First-principles data

When triclinic C15H14Cl2FNO3 (P-1) is calculated with DFT-HSE06, the calculated band gap is 4.3 eV.

When monoclinic NaTbP4O12 (P21/c) is calculated with DFT-HSE06 (remark: 4f levels left out), the calculated band gap is 7.7 eV.